HfF4 (-111), reaction Hf* + 4 F* + 3 CH4(g) → Hf vacancy + HfF(CH3)3(g) + 3 HF(g) at a top Hf atom (originally bonded to 6 F), cell area 1.78 nm²; HSE06-D3(BJ)//r2SCAN+rVV10 (remark: r2SCAN+rVV10 missed its lab check on which materials etch); energy change of the overall reaction per etched atom: 9.65 eV
fluorinated monoclinic ZrO2(-111), with 18.0 F per nm², reaction Zr* + 4 F* + 4 NH3(g) → Zr vacancy + Zr(NH2)4(g) + 4 HF(g) at a top Zr atom (originally bonded to 6 F; already out on the surface, 6.4 Å from its lattice site), in a rebuilt form of the surface, 1.33 nm² cell; RPBE//r2SCAN+rVV10 (remark: r2SCAN+rVV10 missed its lab check on which materials etch; the surface has many rebuilt forms, and lower ones may exist; the surface is metastable, as it has a lower form); energy change of the overall reaction per etched atom: 6.18 eV
ScF3(100) at its fivefold site, reaction Sc* + 3 F* + 2 C2H6(g) → Sc vacancy + ScF(C2H5)2(g) + 2 HF(g) at a top Sc atom (originally bonded to 5 F), 1.62 nm² cell; ωB97M-V//r2SCAN+rVV10 (remark: r2SCAN+rVV10 missed its lab check on which materials etch; includes a rearrangement of the surface; the vacancy's form may be peculiar to r2SCAN+rVV10); energy change of the overall reaction per etched atom: 10.70 eV
fluorinated α-Al2O3(0001), with 10.2 F per nm², reaction Al* + 3 F* + 2 CH3COOH(g) → Al vacancy + AlF(CH3COO)2(g) + 2 HF(g) at a top Al atom (originally bonded to 3 F and 3 O), in a rebuilt form of the surface, 1.37 nm² cell; HSE06-D3(BJ)//r2SCAN+rVV10 (remark: r2SCAN+rVV10 missed its lab check on which materials etch; the surface has many rebuilt forms, and lower ones may exist); energy change of the overall reaction per etched atom: 4.12 eV
α-AlF3(01-12) at its sixfold site, reaction Al* + 3 F* + 2 PMe3(g) → Al vacancy + AlF3(PMe3)2(g) at a top Al atom (originally bonded to 6 F), 1.92 nm² cell; rev-vdW-DF2//r2SCAN+rVV10 (remark: not checked against measurements); energy change of the overall reaction per etched atom: 2.75 eV